First-principles data

| Crystal | Space group | Case | Method | Net spin on the atom (in its Voronoi cell) [electrons] |
|---|---|---|---|---|
| cubic magnesium oxide | Fm-3m, no. 225 | substitutional titanium on the magnesium site, charge +1, spin 1/2, about D4h symmetry, nucleus: Ti with 6 O at 2.01 to 2.09 Å, part of the defect and with the most spin | DD-PBE0 on HSE06 geometries | 0.895 |